PBE0-D3(BJ)//ωB97X-D3(BJ) gives the gas-phase ion-pair formation e⁻ + SiH(OH) → SiH⁺ + OH⁻ + e⁻ (remark: not checked against measurements) a thermochemical threshold energy at 0 K of 11.45 eV.
DD-PBE0 predicts that substitutional N at the O site in a-InGaZnO with In:Ga:Zn = 4:2:3 (for EF at the conduction band minimum and ½N2 and ½O2 reservoirs, at the oxygen site formerly bound to indium at 2.05, 2.10 and 2.11 Å) (remark: a learned potential made the glass; not checked against measurements, and a related check on crystals missed; a single hole may be bound too weakly; one site in one model) has a formation energy (charge 0) of 4.48 eV.